Simulation summary

## rubidium vanadyl phosphate [P212121, orthorhombic]
r2SCAN+U results
square root of the per-axis mean-square displacement (MSD) of Rb at 298 K: 0.129 Å
square root of the per-axis mean-square displacement (MSD) of V at 298 K: 0.095 Å
square root of the per-axis mean-square displacement (MSD) of P at 298 K: 0.093 Å
square root of the per-axis mean-square displacement (MSD) of O at 298 K: 0.125 Å

## MgFe(SeO4)2 [I-4m2, tetragonal]
r2SCAN+U results
square root of the per-axis mean-square displacement (MSD) of Mg at 298 K: 0.111 Å
square root of the per-axis mean-square displacement (MSD) of Fe at 298 K: 0.095 Å
square root of the per-axis mean-square displacement (MSD) of Se at 298 K: 0.085 Å
square root of the per-axis mean-square displacement (MSD) of O at 298 K: 0.120 Å

## Zr5Sn3B [P63/mcm]
r2SCAN results
square root of the per-axis mean-square displacement (MSD) of Zr at 298 K: 0.068 Å
square root of the per-axis mean-square displacement (MSD) of Sn at 298 K: 0.073 Å
square root of the per-axis mean-square displacement (MSD) of B at 298 K: 0.079 Å

## PtAu2F8 [P-1, triclinic]
r2SCAN+rVV10 results
square root of the per-axis mean-square displacement (MSD) of Pt at 298 K: 0.095 Å
square root of the per-axis mean-square displacement (MSD) of Au at 298 K: 0.100 Å
square root of the per-axis mean-square displacement (MSD) of F at 298 K: 0.135 Å

## PbTa4O11 [R32]
r2SCAN results
square root of the per-axis mean-square displacement (MSD) of Pb at 298 K: 0.104 Å
square root of the per-axis mean-square displacement (MSD) of Ta at 298 K: 0.067 Å
square root of the per-axis mean-square displacement (MSD) of O at 298 K: 0.084 Å

## Bi2ZnO6 [P-31m, trigonal]
r2SCAN results
square root of the per-axis mean-square displacement (MSD) of Bi at 298 K: 0.074 Å
square root of the per-axis mean-square displacement (MSD) of Zn at 298 K: 0.098 Å
square root of the per-axis mean-square displacement (MSD) of O at 298 K: 0.087 Å

## lanthanum tetraphosphate [C2/c, monoclinic]
r2SCAN results
square root of the per-axis mean-square displacement (MSD) of La at 298 K: 0.076 Å
square root of the per-axis mean-square displacement (MSD) of P at 298 K: 0.080 Å
square root of the per-axis mean-square displacement (MSD) of O at 298 K: 0.110 Å

## PdGa5 [I4/mcm, tetragonal]
r2SCAN results
square root of the per-axis mean-square displacement (MSD) of Pd at 298 K: 0.087 Å
square root of the per-axis mean-square displacement (MSD) of Ga at 298 K: 0.123 Å

## Ta5Ni4P4 [I4/m, tetragonal]
r2SCAN results
square root of the per-axis mean-square displacement (MSD) of Ta at 298 K: 0.054 Å
square root of the per-axis mean-square displacement (MSD) of Ni at 298 K: 0.066 Å
square root of the per-axis mean-square displacement (MSD) of P at 298 K: 0.058 Å

## Ca2SnO4 [Pbam]
r2SCAN results
square root of the per-axis mean-square displacement (MSD) of Ca at 298 K: 0.073 Å
square root of the per-axis mean-square displacement (MSD) of Sn at 298 K: 0.058 Å
square root of the per-axis mean-square displacement (MSD) of O at 298 K: 0.075 Å

## cerium(IV) silicate [I41/amd, tetragonal]
r2SCAN results
square root of the per-axis mean-square displacement (MSD) of Ce at 298 K: 0.062 Å
square root of the per-axis mean-square displacement (MSD) of Si at 298 K: 0.063 Å
square root of the per-axis mean-square displacement (MSD) of O at 298 K: 0.086 Å

## K3ScP2 [Ibam, orthorhombic]
r2SCAN+rVV10 results
square root of the per-axis mean-square displacement (MSD) of K at 298 K: 0.178 Å
square root of the per-axis mean-square displacement (MSD) of Sc at 298 K: 0.107 Å
square root of the per-axis mean-square displacement (MSD) of P at 298 K: 0.124 Å

## ordered Hf0.5Ti0.5O2 [P-1, triclinic]
r2SCAN results
square root of the per-axis mean-square displacement (MSD) of Hf at 298 K: 0.059 Å
square root of the per-axis mean-square displacement (MSD) of Ti at 298 K: 0.062 Å
square root of the per-axis mean-square displacement (MSD) of O at 298 K: 0.075 Å

## Bi8Se9 [R-3m, rhombohedral]
r2SCAN+rVV10 results
square root of the per-axis mean-square displacement (MSD) of Bi at 298 K: 0.123 Å
square root of the per-axis mean-square displacement (MSD) of Se at 298 K: 0.107 Å

## ZnGa2Se4 [P-42m]
r2SCAN results
square root of the per-axis mean-square displacement (MSD) of Zn at 298 K: 0.111 Å
square root of the per-axis mean-square displacement (MSD) of Ga at 298 K: 0.100 Å
square root of the per-axis mean-square displacement (MSD) of Se at 298 K: 0.099 Å

## Cs3(B12H12)Cl [R-3m, rhombohedral]
r2SCAN results
square root of the per-axis mean-square displacement (MSD) of Cs at 298 K: 0.167 Å
square root of the per-axis mean-square displacement (MSD) of B at 298 K: 0.133 Å
square root of the per-axis mean-square displacement (MSD) of H at 298 K: 0.191 Å
square root of the per-axis mean-square displacement (MSD) of Cl at 298 K: 0.177 Å

## Sr3PbF8 [I4/mmm, tetragonal]
r2SCAN results
square root of the per-axis mean-square displacement (MSD) of Sr at 298 K: 0.085 Å
square root of the per-axis mean-square displacement (MSD) of Pb at 298 K: 0.090 Å
square root of the per-axis mean-square displacement (MSD) of F at 298 K: 0.107 Å

## SrCa2SbN [P4/mmm]
r2SCAN results
square root of the per-axis mean-square displacement (MSD) of Sr at 298 K: 0.093 Å
square root of the per-axis mean-square displacement (MSD) of Ca at 298 K: 0.109 Å
square root of the per-axis mean-square displacement (MSD) of Sb at 298 K: 0.095 Å
square root of the per-axis mean-square displacement (MSD) of N at 298 K: 0.083 Å

## Ag6ZnF8 [R-3, rhombohedral]
r2SCAN results
square root of the per-axis mean-square displacement (MSD) of Ag at 298 K: 0.142 Å
square root of the per-axis mean-square displacement (MSD) of Zn at 298 K: 0.106 Å
square root of the per-axis mean-square displacement (MSD) of F at 298 K: 0.146 Å

## Sr4ZrN4 [P-1, triclinic]
r2SCAN results
square root of the per-axis mean-square displacement (MSD) of Sr at 298 K: 0.094 Å
square root of the per-axis mean-square displacement (MSD) of Zr at 298 K: 0.070 Å
square root of the per-axis mean-square displacement (MSD) of N at 298 K: 0.101 Å

## Ni4Ir [I4/m, tetragonal]
r2SCAN results
square root of the per-axis mean-square displacement (MSD) of Ni at 298 K: 0.066 Å
square root of the per-axis mean-square displacement (MSD) of Ir at 298 K: 0.058 Å

## NaCrGe2O6 [C2/c]
r2SCAN+U results
square root of the per-axis mean-square displacement (MSD) of Na at 298 K: 0.112 Å
square root of the per-axis mean-square displacement (MSD) of Cr at 298 K: 0.061 Å
square root of the per-axis mean-square displacement (MSD) of Ge at 298 K: 0.065 Å
square root of the per-axis mean-square displacement (MSD) of O at 298 K: 0.087 Å

## PbFCl-type NdSF
r2SCAN results
square root of the per-axis mean-square displacement (MSD) of Nd at 298 K: 0.070 Å
square root of the per-axis mean-square displacement (MSD) of S at 298 K: 0.077 Å
square root of the per-axis mean-square displacement (MSD) of F at 298 K: 0.090 Å

## Suzuki-type Li6MgCl8
r2SCAN results
square root of the per-axis mean-square displacement (MSD) of Li at 298 K: 0.169 Å
square root of the per-axis mean-square displacement (MSD) of Mg at 298 K: 0.113 Å
square root of the per-axis mean-square displacement (MSD) of Cl at 298 K: 0.118 Å